First-principles data

Compound, Space group, Functional, Average DOS within approximately ±0.4 eV of the Fermi level [states/eV per atom]
CHf2N3Nb2, No. 123, optB88-vdW, 0.415
Pd12W, No. 204, BLYP, 1.139